With HSE06, we obtain for Ir2Si (Fm-3m) a transverse speed of sound in a polycrystal of 1.796 km/s and an elastic Debye temperature of 248.4 K. With MACE-MPA-0 (machine-learned potential), we obtain for ordered Rb0.75K0.25CuO (Imm2) a transverse speed of sound in a polycrystal of 1.622 km/s and an elastic Debye temperature of 188.6 K. Calculations on YGaAl2N4 (Pmm2) with GAM yield a transverse speed of sound in a polycrystal of 4.011 km/s and an elastic Debye temperature of 570.8 K. Calculations on ordered CuGaSe1.5S0.5 (C2) with PET-OMat-S (machine-learned potential) yield a transverse speed of sound in a polycrystal of 2.387 km/s and an elastic Debye temperature of 284.7 K. Calculations on Zn3AsBr3 (Pm) with PBEsol yield a transverse speed of sound in a polycrystal of 1.651 km/s and an elastic Debye temperature of 182.8 K. Calculations on Li2CdSiSe3Te (Cm) with PBEsol yield a transverse speed of sound in a polycrystal of 1.774 km/s and an elastic Debye temperature of 203.1 K. With PBEsol, we obtain for InBAl6N8 (P3m1) a transverse speed of sound in a polycrystal of 3.951 km/s and an elastic Debye temperature of 604.8 K. Calculations on Rh2CuAl (P4/mmm) with PBEsol yield a transverse speed of sound in a polycrystal of 3.033 km/s and an elastic Debye temperature of 432.4 K. Calculations on ordered BaMgSe0.5S1.5 (Pmm2) with PET-MAD-S 1.6 (machine-learned potential) yield a transverse speed of sound in a polycrystal of 2.602 km/s and an elastic Debye temperature of 290.1 K. With PBEsol, we obtain for TiPtAu2 (P4/mmm) a transverse speed of sound in a polycrystal of 1.575 km/s and an elastic Debye temperature of 210.4 K. Calculations on ordered Sc0.25In0.25Al0.5N (P2/m) with PBEsol yield a transverse speed of sound in a polycrystal of 5.130 km/s and an elastic Debye temperature of 783.7 K. With PBEsol, we obtain for ordered Cd0.25Hg0.5Zn0.25Te0.5S0.5 (Cm) a transverse speed of sound in a polycrystal of 1.588 km/s and an elastic Debye temperature of 175.5 K. With PET-MAD-S 1.6 (machine-learned potential), we obtain for NbV3W2 (P3m1) a transverse speed of sound in a polycrystal of 2.144 km/s and an elastic Debye temperature of 290.2 K. Calculations on Ti4Cd3 (P6/mmm) with PBEsol yield a transverse speed of sound in a polycrystal of 2.678 km/s and an elastic Debye temperature of 339.8 K. With PBEsol, we obtain for Be2Cd3SeS4 (Cm) a transverse speed of sound in a polycrystal of 2.452 km/s and an elastic Debye temperature of 299.1 K. Calculations on ordered Hf0.5Ti0.5Te2 (I-4m2) with PBEsol yield a transverse speed of sound in a polycrystal of 1.912 km/s and an elastic Debye temperature of 207.4 K.